Simulation summary

[rev-vdW-DF2] AlSbSiS (P3m1) (remark: doubtful): electron effective mass = 0.22 m_0
[PBEsol] Pb3Ge5Se2Te6 (Cm), -0.5% [100] uniaxial strain (remark: doubtful: the gap is so narrow that the bands may be inverted): electron effective mass = 0.19 m_0
[r²SCAN] RbPaF6 (Cmme), at 5 GPa (remark: doubtful): electron effective mass = 6.34 m_0
[PBEsol+D3(BJ)] Ca4SbBr5 (C2/m), uniaxially strained by +3% along [010], zero transverse strain: electron effective mass = 0.53 m_0
[v2-sregTM] XeC2O4F2 (C2/m), at 1.5 GPa: electron effective mass = 2.10 m_0
[r²SCAN] Rb3PoF (Pm-3m): electron effective mass = 0.23 m_0
[r²SCAN] Pb2Zr3O8 (C2/m), fixed Ca2Zr3O8 cell (remark: doubtful): electron effective mass = 1.26 m_0
[PBEsol] MgCN2 (R-3m), -1.5% biaxial strain in the (11-20) plane, other dimensions held (remark: doubtful): electron effective mass = 0.96 m_0
[r²SCAN+D3(BJ)] C52H46S4 (P-1) (remark: doubtful): electron effective mass = 2.38 m_0
[PBEsol] ordered Cd0.875Zn0.125S0.75Se0.25 (P3m1): electron effective mass = 0.10 m_0
[PBEsol] Ac2Lu4O8IBr (I4/mmm): electron effective mass = 0.30 m_0
[r²SCAN+rVV10] C16H4F6P2Te2 (P-1) (remark: doubtful): electron effective mass = 4.77 m_0
[LDA] C4H4GaI3N2 (P-1), biaxial ε∥ = -1.6%, (001) plane (remark: doubtful): electron effective mass = 5.99 m_0
[optB88-vdW] Sn4H8N2S2 (C2/c), biaxial ε∥ = +2%, (001) plane: electron effective mass = 0.71 m_0
[r²SCAN+D4] C2H12Ga2N2 (P2_1/c), at 0.5 GPa: electron effective mass = 1.10 m_0
[r²SCAN] Na4Y2ScInS8 (C2/m), fixed Na4Y2ScInSe8 cell: electron effective mass = 0.31 m_0
[PBEsol+D3] MgSnCl6 (R-3): electron effective mass = 0.59 m_0
[r²SCAN] Pb4SnS4Te (I4mm), +1% uniaxial strain along [100], other dimensions held: electron effective mass = 0.23 m_0
[SCAN] ordered Sc0.4In0.4Ga0.2N (R3m) (remark: doubtful): electron effective mass = 0.48 m_0
[LDA] PbAu2SiS4 (I222): electron effective mass = 0.54 m_0
[PBEsol] Y2C3N6 (C2/m), (001)-plane biaxial strain: +2.4%, cell clamped out of plane: electron effective mass = 0.78 m_0
[PBEsol] AgAl3P2Se2 (P-4m2): electron effective mass = 0.39 m_0
[r²SCAN] NaBiTi2O6 (R3), biaxial ε∥ = -1.2%, (0001) plane: electron effective mass = 1.40 m_0
[WC] Pb4SnSe2Te3 (Imm2), biaxial ε∥ = +3%, (010) plane: electron effective mass = 0.15 m_0